Simulation summary

SrCa(O$_2$)$_2$ (C2, No. 5) by DFT-r2SCAN -> V/N 14 Å3/atom